{"formula": "HfNbN₂", "sg": "#187", "case": "neutral vacant N site (VN) (next to 3 Hf and 3 Nb), 48-atom cell, chemical potentials of the pure elements", "xc": "PBEsol", "formation energy E_f [eV]": 3.20}
{"formula": "La5CoSn", "sg": "P4/mmm", "case": "neutral Sn vacancy, 28-atom cell, from the pure elements", "xc": "HSE06", "remark": "doubtful: it includes the strain energy of another functional's geometry", "formation energy E_f [eV]": 3.54}
{"formula": "Hf₄NbC₂N₃", "sg": "#107", "case": "neutral H interstitial defect (Hᵢ), 50-atom cell, chemical potentials of the pure elements", "xc": "PBEsol", "formation energy E_f [eV]": 1.40}
{"formula": "SrRuSi₃", "sg": "#107", "case": "neutral vacant Si site (VSi) (4-fold site), 25-atom cell, chemical potentials of the pure elements", "xc": "HSE06", "remark": "doubtful: it includes the strain energy of another functional's geometry", "formation energy E_f [eV]": 2.16}
{"formula": "CaMg6ZnO8", "sg": "P4/mmm", "case": "neutral Mg vacancy (site 1 of 3), 32-atom cell, from the pure elements", "xc": "r2SCAN", "formation energy E_f [eV]": 9.18}
{"formula": "Ga₃Al₄P₇", "sg": "#146", "case": "neutral antisite P on the Al sublattice (PAl) (site 2 of 2), 28-atom cell, chemical potentials of the pure elements", "xc": "r2SCAN", "formation energy E_f [eV]": 3.60}
{"formula": "MgHg₂Zn₂S₅", "sg": "#160", "case": "neutral antisite Mg on the Zn sublattice (MgZn) (site 2 of 2), 30-atom cell, chemical potentials of the pure elements", "xc": "WC", "remark": "doubtful: it includes the strain energy of another functional's geometry", "formation energy E_f [eV]": -1.47}
{"formula": "Ru₂Co₃Al₅", "sg": "#123", "case": "neutral vacant Co site (VCo) (14-fold site), 40-atom cell, chemical potentials of the pure elements", "xc": "SevenNet-0 (machine-learned potential)", "formation energy E_f [eV]": 1.14}
{"formula": "Ta₂WMo₂", "sg": "#42", "case": "neutral antisite Ta on the W sublattice (TaW), 35-atom cell, chemical potentials of the pure elements", "xc": "PBEsol", "formation energy E_f [eV]": -0.13}
{"formula": "ordered PbSe₀.₅Te₀.₅", "sg": "#129", "case": "neutral antisite Te on the Se sublattice (TeSe), 32-atom cell, chemical potentials of the pure elements", "xc": "PBEsol", "formation energy E_f [eV]": 0.29}
{"formula": "PtPd₉Bi₂", "sg": "#123", "case": "neutral native Bi interstitial (Biᵢ), 24-atom cell, chemical potentials of the pure elements", "xc": "PBEsol", "remark": "doubtful: the cell, or its vacuum, may be too small for this result", "formation energy E_f [eV]": 3.43}
{"formula": "Sc₃MoN₄", "sg": "#13", "case": "neutral vacant Mo site (VMo), 32-atom cell, chemical potentials of the pure elements", "xc": "TM", "remark": "doubtful: it includes the strain energy of another functional's geometry", "formation energy E_f [eV]": 3.38}
{"formula": "Ni₄Zn₃Ga", "sg": "#51", "case": "neutral vacant Ga site (VGa), 32-atom cell, chemical potentials of the pure elements", "xc": "PBEsol", "formation energy E_f [eV]": 2.68}
{"formula": "ordered Hf₁.₅Zr₀.₅Pd", "sg": "#99", "case": "neutral antisite Zr on the Hf sublattice (ZrHf) (next to 9 Hf and 5 Pd), 24-atom cell, chemical potentials of the pure elements", "xc": "LAK", "remark": "doubtful: it includes the strain energy of another functional's geometry", "formation energy E_f [eV]": 0.08}
{"formula": "Pd₅Si", "sg": "#63", "case": "neutral vacant Pd site (VPd) (next to 2 Si), 36-atom supercell, Pd-rich conditions", "xc": "MACE-MPA-0 (machine-learned potential)", "formation energy E_f [eV]": 1.43}
{"formula": "YNiZn₁₁", "sg": "#2", "case": "neutral antisite Ni on the Zn sublattice (NiZn) (next to 10 Zn), 26-atom cell, chemical potentials of the pure elements", "xc": "PBEsol", "formation energy E_f [eV]": -0.47}
{"formula": "ordered Sb₂Se₁.₅Te₁.₅", "case": "neutral vacant Sb site (VSb) (site 1 of 4) in a sheet, 20-atom cell, chemical potentials of the pure elements", "xc": "r2SCAN", "formation energy E_f [eV]": 1.92}
{"formula": "AuCu₅Sn₅Bi", "sg": "#1", "case": "neutral vacant Cu site (VCu) (site 3 of 5), 24-atom cell, chemical potentials of the pure elements", "xc": "r2SCAN", "formation energy E_f [eV]": 0.23}
{"formula": "Re2SeTe3", "sg": "P-1", "case": "neutral antisite rhenium on the selenium sublattice, relative to the pure elements, supercell of 36 atoms", "xc": "PET-OMat-S (machine-learned potential)", "remark": "doubtful: it includes the strain energy of another functional's geometry", "formation energy E_f [eV]": 5.20}
{"formula": "TiTa₄NbC₆", "sg": "#156", "case": "neutral vacant C site (VC) (site 1 of 6), 48-atom cell, chemical potentials of the pure elements", "xc": "r2SCAN", "remark": "doubtful", "formation energy E_f [eV]": 0.96}
{"formula": "V₂Cr₃", "sg": "#139", "case": "neutral antisite vanadium on the Cr sublattice (14-fold site), 25-atom supercell, V-rich conditions", "xc": "MACE-MPA-0 (machine-learned potential)", "formation energy E_f [eV]": -0.11}
{"formula": "NbWRuCo₅", "sg": "#25", "case": "neutral vacant Nb site (VNb), 32-atom cell, chemical potentials of the pure elements", "xc": "HSE06", "remark": "doubtful: it includes the strain energy of another functional's geometry", "formation energy E_f [eV]": 4.79}
{"formula": "Mg₂CdZnTe₄", "sg": "#160", "case": "neutral vacant Te site (VTe) (next to 1 Cd and 3 Zn), 32-atom cell, chemical potentials of the pure elements", "xc": "HSE06", "formation energy E_f [eV]": 3.04}
{"formula": "potassium manganese trichloride (KMnCl₃)", "sg": "#2", "case": "neutral vacant Cl site (VCl) (site 1 of 3), 30-atom cell, chemical potentials of the pure elements", "xc": "LDA", "remark": "doubtful: it includes the strain energy of another functional's geometry", "formation energy E_f [eV]": 4.06}